Computed values

1. SrCdSeS in R3m, (10-14) surface: r²SCAN+rVV10 E<sub>surf</sub> 0.48 J/m2
2. monoclinic GdAlNb<sub>2</sub>O<sub>6</sub> (10-2) surface in C2: r2SCAN E<sub>surf</sub> 1.68 J/m2
3. Be3WN4 in P-43m, (100) surface: r2SCAN E<sub>surf</sub> 2.35 J/m2
4. monoclinic Ni<sub>4</sub>SiB (001) surface in Pm, NM calculation: r2SCAN E<sub>surf</sub> 2.33 J/m2